compound	symmetry	method	result
TbPdGe2	Immm	r2SCAN	mean Bader charge on terbium atoms 1.61 e; mean Bader charge on palladium atoms -0.90 e; mean Bader charge on germanium atoms -0.36 e
Cs3RbCd2Pb2	Pm	r2SCAN	volume per atom 46.8 Å³ per atom
CoNi6Pd	P4/mmm	r2SCAN	formation energy from the elements 0.02 eV/atom
Pt2Cu5Al	Pbam	r2SCAN	mean Bader charge on platinum atoms -1.29 e; mean Bader charge on copper atoms 0.11 e; mean Bader charge on aluminum atoms 2.04 e
Ca2CrTaO6	I4/m	r2SCAN + SOC	orbital moment per Cr atom (M ∥ c) -0.034 Bohr magnetons; m_orb(Cr) for M ∥ a -0.033 Bohr magnetons
K2NaNpBr6	P2_1/c	r2SCAN+U	modulus of the Np atomic spin moment with SO coupling 3.65 Bohr magnetons; spin contribution to the total magnetic moment with SOC 3.88 μB per formula unit
NpHf2Se6	C2/m	r2SCAN+rVV10	formation energy from the elements -1.51 eV/atom
TiBiSb	Fmmm	r2SCAN	average atomic basin volume of titanium from Bader analysis 12.5 Å³; average atomic basin volume of bismuth from Bader analysis 28.0 Å³; average atomic basin volume of antimony from Bader analysis 28.3 Å³